{"compound": "clean (101̄0)-oriented slab of wurtzite ZnO", "system": "ligand transfer O* + NbCl5 → O-NbCl4* + Cl*, which hands Cl to a top Zn atom (originally bonded to 3 O), 1.34 nm² surface cell", "method": "HSE06-D3(BJ)//r2SCAN+rVV10", "remark": "not checked against measurements; a higher saddle may lie on the way", "activation barrier (from the adsorbed state) [eV]": 0.18, "transition-state energy (relative to the separated reactants) [eV]": -3.95, "reverse barrier [eV]": 0.41}
{"compound": "the gas-phase reaction Ga(allyl)3 → Ga(allyl)2 + allyl", "method": "PBE0-D3(BJ)", "remark": "not checked against measurements", "bond dissociation enthalpy at 298 K [kJ/mol]": 224.0, "reaction entropy at 298 K and 1 bar [J/(mol K)]": 175}
{"compound": "alpha-germanium monotelluride", "system": "interstitial O atom (Oᵢ), under the most favourable growth conditions for the dopant, Δμ_O = -2.81 eV relative to the elemental phase", "method": "r2SCAN+rVV10 with HSE06 band edges", "remark": "a lower state may be missing; not checked against measurements", "formation energy with Fermi level at valence band top (charge 0) [eV]": 2.08, "formation energy with Fermi level at valence band top (charge -2) [eV]": 2.26, "formation energy with Fermi level in mid gap [eV]": 1.54}
{"compound": "TiAl₃ (titanium trialuminide)", "space_group": "#139", "system": "vacancy-assisted Hf migration, occupying the Al lattice site, associated with a missing Al atom", "method": "optB86b-vdW on r2SCAN geometries", "remark": "not checked against measurements; an upper bound; activation energies built on it missed their lab check", "migration barrier (within the (001) plane) [eV]": 1.59, "upper bound on the migration barrier (in all three dimensions) [eV]": 2.17, "top of the highest hop in which the guest moves (above the lowest guest-vacancy pair) [eV]": 0.78}
{"compound": "clean NiSi(010) (Pnma setting, b the shortest axis)", "system": "C atom (bonded to 3 H and Si; one of 3 alike) of intact adsorbed SiMe3(NMe2), surface concentration Γ = 0.89 nm⁻²", "method": "r2SCAN+rVV10", "remark": "the thin slab distorts; the surface is metastable, as it has a lower form", "shortest bond length C-H [Å]": 1.09, "longest bond length C-H [Å]": 1.10, "bond length C-Si [Å]": 1.85, "height above the adsorbate-free surface's top heavy atom [Å]": 2.7}
{"compound": "bare W(110)", "system": "methoxo(methyl)bis(methylcyclopentadienyl)hafnium adsorbed on a full inhibitor layer of bis(dimethylamino)dimethylsilane (bound by SiMe2(NMe2)2 → SiC4H12N* + C2H6N*; 1.3 per nm²), 1.48 nm² cell", "method": "transition-state theory on optB88-vdW//r2SCAN+rVV10", "remark": "not checked against measurements; with estimated vibrations", "Arrhenius activation energy of molecular desorption (250 °C) [eV]": 0.85, "log10 of the rate constant of molecular desorption in s⁻¹ (150 °C)": 8.6, "log10 of the rate constant of molecular desorption in s⁻¹ (250 °C)": 10.5, "log10 of the rate constant of molecular desorption in s⁻¹ (350 °C)": 11.8}
{"compound": "amorphous Si₃N₄ with surface densities of 4.3 NH₂ and 4.3 NH per nm²", "system": "reaction [C2H4S2]H* + MoO2Cl2 → [C2H4S2]MoO2Cl* + HCl at a full inhibitor layer of 1,2-ethanedithiol (bound by ethanedithiol + NH2* → C2H5S2* + NH3; 3.4 per nm²), 1.16 nm² supercell", "method": "HSE06-D3(BJ)//r2SCAN+rVV10", "remark": "not checked against measurements; its edge-sharing tetrahedra may be unusually reactive; one patch of a glass that a learned potential made; the reference layer relaxed to a lower form; the slab has a lower form", "transition-state energy (relative to the separated reactants) [eV]": 0.14, "activation barrier (from the adsorbed state) [eV]": 0.90, "reaction energy (from the separated reactants to the adsorbed products) [eV]": -0.55, "reaction energy (from the separated reactants to the separated products) [eV]": -0.20}
{"compound": "(111) MgO/BeO superlattice in the rock-salt structure", "system": "2 and 1 cation planes in turn, stress-free, space group P1, pseudocubic axes a ≤ b ≤ c, single domain at 0 K and fixed strain", "method": "PBEsol", "remark": "not checked against measurements; the rock-salt cell is probably only metastable; the rock-salt cell is far from its ideal form; functionals give different space groups; r2SCAN+rVV10 misses the rise in permittivity seen in real (Be,Mg)O films", "permittivity between fields of ±1 MV/cm (normal to the layers)": 9.83, "polarization induced by 1 MV/cm (normal to the layers) [μC/cm²]": 0.78, "energy density stored at 1 MV/cm (normal to the layers) [J/cm³]": 0.39}
{"compound": "a-Ta₂O₅ slab with 4.7 surface OH per nm²", "system": "reaction O-H* + MoCl5 → O-MoCl4* + HCl, 1.27 nm² periodic slab, gas held at 10 Pa", "method": "transition-state theory on HSE06-D3(BJ)//r2SCAN+rVV10", "remark": "r2SCAN+rVV10 missed its lab check on sticking probabilities; a higher saddle may lie on the way; includes a surface proton's move; one patch of a glass that a learned potential made; other bonds change too; the slab has a lower form; with estimated vibrations", "Arrhenius activation energy of the reaction from the adsorbed state (250 °C) [eV]": 0.35, "log10 of the rate constant of the reaction from the adsorbed state in s⁻¹ (250 °C)": 10.6}
{"compound": "adsorbed H atom on H-precovered Rh(111), precoverage 5.1 × 10¹⁴ cm⁻²", "system": "surface cell area 1.57 nm²", "method": "optB88-vdW//rev-vdW-DF2", "remark": "the same calculation in rev-vdW-DF2 missed its lab check on clean surfaces", "formation energy (against H2(g)) [eV]": -0.44}
{"compound": "V_N near the Si₃N₄/Si(001) interface", "system": "2.1 Å into the amorphous Si3N4 from interface 1, total charge +2, reaction: H in the N vacancy → the vacancy + H on a nearby anion", "method": "r²SCAN", "remark": "one path at one site in one model; the products have a lower arrangement; only H's modes are counted; not checked against measurements", "zero-point correction to the forward barrier (with hydrogen) [eV]": -0.093, "zero-point correction to the forward barrier (with deuterium) [eV]": -0.066, "zero-point correction to the reverse barrier (with hydrogen) [eV]": -0.187, "zero-point correction to the reverse barrier (with deuterium) [eV]": -0.132, "zero-point correction to the reaction energy (with hydrogen) [eV]": 0.094, "zero-point correction to the reaction energy (with deuterium) [eV]": 0.066}
{"compound": "Mo/N-terminated β-Mo₂N(001) with an adsorbed layer of N(CH₃)₂", "system": "surface cell area 1.08 nm²", "method": "r2SCAN+rVV10//rev-vdW-DF2", "remark": "not checked against measurements; at best metastable in rev-vdW-DF2; a forced packing, past saturation", "mean formation energy per adsorbate (7.4 per nm², against CH4(g), NH3(g) and H2(g)) [eV]": 2.39}
{"compound": "a-InZnO (In:Zn = 1:2)", "system": "O atom (bonded to 2 In and 2 Zn; 3.97 Å from the defect) at an O vacancy holding one H (charge -1; as H on metal; the missing O was bonded to 1 In and 3 Zn; nearest metals In at 1.9 Å, Zn at 1.9 Å, Zn at 2.3 Å, Zn at 2.4 Å and Zn at 3.6 Å)", "method": "r²SCAN", "remark": "not checked against measurements; a learned potential made the glass; it may ionize in a larger cell; metals trap two of the electrons, and in HSE06 such forms are almost never as stable as charge +1; without the cell's charged background, about 0.2 eV higher per unit of positive charge; with the core hole its sign may differ", "initial-state O 1s binding-energy shift (relative to its element's mean in the defect-free film) [eV]": -0.24, "initial-state O 1s binding-energy shift (relative to the same atom without the defect) [eV]": 0.05}
{"compound": "monoclinic hafnium dioxide", "system": "substitutional Mo impurity at the Hf site (Mo_Hf), spin magnetic moments of 2 and 3 μB in charge states 0 and -1, respectively", "method": "r²SCAN", "remark": "this method missed its lab check", "transition level above valence band (0/-1) [eV]": 3.30, "transition level below conduction band (0/-1) [eV]": 1.28}
{"compound": "Si(100)-2×1 fully covered by H–Si–Si–OH dimers with the same orientation along the row", "system": "inhibitor layer of (dimethylamino)trimethylsilane (bound by SiMe3(NMe2) + H* → SiC3H9* + C2H7N), 1.18 nm² supercell", "method": "optB88-vdW//r2SCAN+rVV10", "remark": "r2SCAN+rVV10 missed its lab check on layers' densities and losses", "saturation coverage (until sites run out or further molecules gain over 0.5 eV less than the first) [molecules per nm²]": 3.4}
{"compound": "densified form of amorphous SiO₂", "system": "one CO molecule, one supercell's bottleneck, ring window of 7 Si + 7 O atoms, centered 1.92 Å from the nearest atom of the guest-free host, minimum contact distance d(O–O) = 2.35 Å", "method": "r2SCAN on r2SCAN+rVV10 geometries", "remark": "not checked against measurements; the glass is a bond-switching model", "barrier to permeation (highest point of the easiest path through the glass, relative to the free gas) [eV]": 2.64, "barrier to diffusion (highest point of the easiest path through the glass, relative to the lowest site) [eV]": 2.12}
{"compound": "CH₃C(CH)OH(ads) on Mo(110)", "method": "rev-vdW-DF2", "remark": "this method missed its lab check", "formation energy (against CH4(g), H2O(g) and H2(g)) [eV]": 1.59}
{"compound": "the gas-phase ligand exchange ScBr3 + AlI3 → ScBr2I + AlBrI2", "method": "ωB97X-D3(BJ)", "Sc-I distance (new bond in the first product) [Å]": 2.61, "Sc-I Mayer bond order (new bond in the first product)": 1.19, "Hirshfeld charge on the Sc in the first product [e]": 0.55, "Al-Br distance (new bond in the second product) [Å]": 2.23, "Al-Br Mayer bond order (new bond in the second product)": 1.26, "Hirshfeld charge on the Al in the second product [e]": 0.38}
{"compound": "amorphous InGaZnO4 of low density (5.24 g/cm³)", "system": "Ga atom (bonded to 4 O; 3.71 Å from the defect) at an O vacancy holding one H (charge -1; as H on metal; the missing O was bonded to 2 Ga and 1 Zn; nearest metals Zn at 1.5 Å, Ga at 1.7 Å, Ga at 2.1 Å, In at 3.3 Å and In at 3.8 Å)", "method": "HSE06 on r2SCAN geometries", "remark": "such values missed their lab check; a learned potential made the glass; metals trap two of the electrons, and in HSE06 such forms are almost never as stable as charge +1", "quadrupole coupling C_Q of ⁷¹Ga [MHz]": -13.4}
{"compound": "polar orthorhombic (Pca21) ZrO₂ with Y on 6.25% of the cation sites and Ta on 6.25% of the cation sites", "system": "0 GPa, one Zr₂₈Y₂Ta₂O₆₄ quasirandom supercell, spatially uniform +P to −P switching, tetragonal pathway", "method": "r2SCAN+rVV10", "volume per cation site (at the transition state) [Å³]": 34.14, "calculated band gap (at the transition state) [eV]": 4.31}
{"compound": "unsupported 6-cation-layer Hf₀.₅Zr₀.₅O₂ (100) slab cleaved from the monoclinic P21/c phase", "system": "alternating Hf and Zr planes, 1×2 supercell, clean surfaces", "method": "r2SCAN+rVV10", "remark": "not checked against measurements; the k-mesh can miss a band edge", "ionisation energy (mean of both faces) [eV]": 7.53, "electron affinity (mean of both faces) [eV]": 3.54, "calculated band gap (counting any surface states) [eV]": 3.99}
{"compound": "Nb-doped β-Ga₂O₃ (C2/m, 4.17% of Ga sites substituted, 1.6×10²¹ cm⁻³)", "system": "periodic supercell, dopant charge state q = 0, site next to 6 O, undoped r2SCAN cell parameters, site point group m, SOC not included", "method": "r²SCAN", "remark": "not checked against measurements; dopant states pin the Fermi level, so the carrier count is an estimate", "shift on doping of the lowest level into which the conduction band edge splits (majority spin) [eV]": 0.047, "spectral weight of the lowest level into which the conduction band edge splits (majority spin) [%]": 72, "shift on doping of the second-lowest level into which the conduction band edge splits (majority spin) [eV]": 0.217, "spectral weight of the second-lowest level into which the conduction band edge splits (majority spin) [%]": 24}
{"compound": "SiF₃-N(SiH₃)₂ + NH₄⁺/HF₂⁻ reaction in water (Si–N cleavage, silicon nitride cluster model)", "system": "associative mechanism, 3 additional explicit waters, preformed etchant complex at 1 mol/L", "method": "ωB97M-V/SMD//B3LYP-D4", "remark": "this method missed its lab check; the change with temperature is unreliable; rough, as its top isn't a saddle; ωB97M-V's Si-N barriers are far below those from measured etch rates", "Gibbs energy barrier at 80 °C (largest rise from the reactants or any minimum reached first) [kJ/mol]": 38.2, "log10 of the Eyring rate per bond in s⁻¹ (80 °C, 1 mol/L of preassociated etchant)": 7.2}
{"compound": "amorphous mixed oxide of indium, gallium and zinc in the atomic proportions 1:1:2", "system": "O atom (bonded to 2 Ga and 2 Zn; 3.00 Å from the defect) at interstitial H (charge +1; as a hydroxyl; nearest metals In at 2.5 Å, Zn at 2.5 Å, Zn at 2.5 Å, Ga at 2.9 Å and In at 3.2 Å)", "method": "r²SCAN", "remark": "not checked against measurements; a learned potential made the glass; without the cell's charged background, about 0.2 eV higher per unit of positive charge; with the core hole its sign may differ", "initial-state O 1s binding-energy shift (relative to its element's mean in the defect-free film) [eV]": 1.12, "initial-state O 1s binding-energy shift (relative to the same atom without the defect) [eV]": 0.41}
{"compound": "gaseous SiF3O⁻", "system": "singlet, anion of: trifluorosiloxy radical", "method": "ωB97X-D3(BJ)", "Hirshfeld charge on the Si atom [e]": 0.42, "Hirshfeld charge on the O atom [e]": -0.63, "Hirshfeld charge on each F atom [e]": -0.26}
{"compound": "isolated neutral Na–Rb diatomic system", "system": "lowest state identified, spin-unrestricted SCF", "method": "scalar-relativistic LDA", "remark": "unlike r2SCAN's", "net number of unpaired spins (0.3 Å apart)": 2, "net number of unpaired spins (0.35 Å apart)": 2, "net number of unpaired spins (0.4 Å apart)": 2, "net number of unpaired spins (0.45 Å apart)": 2, "net number of unpaired spins (0.5 Å apart)": 2, "net number of unpaired spins (0.6 Å apart)": 2}
{"compound": "reaction Ru(EtCp)2(g) + Al(C2H5)3(g) → RuAl(s) + 2 cyclo[C(CHCH3)CHCHCHCH](g) + 3/2 C2H4(g) + 3/2 C2H6(g) + H2(g)", "method": "CCSD(T) with measured sublimation enthalpies and rev-vdW-DF2's formation energy of the solid", "reaction enthalpy at 298 K [eV]": 1.65}
{"compound": "YRh₃Si₂", "space_group": "#74", "system": "crystal structure from r2SCAN, cell edges c, a, b in order of increasing length", "method": "r2SCAN with spin–orbit coupling", "mean Fermi velocity [×10⁵ m/s]": 5.64}
{"compound": "gold cluster (n = 6) on a bare ZrN(100) substrate", "system": "prior to any reaction with the substrate", "method": "PBEsol", "remark": "the same calculation in r2SCAN+rVV10 missed its lab check; a larger cell may hold a lower, longer shape", "energy of the heaped or upright form less the flat-lying form [eV]": 0.98}
{"compound": "PH2(tBu) adsorbed on hydroxylated α-Al2O3(0001), with 15.3 bridging OH per nm²", "system": "undissociated, 0.73 molecules/nm²", "method": "HSE06-D3//r2SCAN+rVV10", "remark": "not checked against measurements", "adsorption energy (negative if bound) [eV]": -0.62}
{"compound": "a-GaZnO (Ga:Zn = 1:2)", "system": "Zn atom (neighbours O at 1.94, 1.96 and 1.97 Å; nearest metal Zn at 2.67 Å; 1.73 Å from the defect) at an O vacancy (charge +1; the missing O was bonded to 4 Zn; nearest metals Zn at 1.7 Å, Zn at 1.7 Å, Zn at 2.2 Å, Zn at 3.2 Å and Zn at 3.3 Å)", "method": "HSE06 on r2SCAN geometries", "remark": "not checked against measurements; a learned potential made the glass; the structure isn't a minimum in HSE06; the isotropic part lacks core polarization; this form is never the stable one in HSE06", "isotropic ⁶⁷Zn hyperfine coupling [MHz]": 257, "principal ⁶⁷Zn hyperfine value (smallest in size) [MHz]": 243, "principal ⁶⁷Zn hyperfine value (middle in size) [MHz]": 247, "principal ⁶⁷Zn hyperfine value (largest in size) [MHz]": 280}
{"compound": "YAl₃N₄", "space_group": "#8", "system": "substitutional Ga impurity at the Y site (Ga_Y), chemically ordered alloy", "method": "r2SCAN with HSE06 band edges", "highest stable charge [e]": 2, "lowest stable charge [e]": 0.00}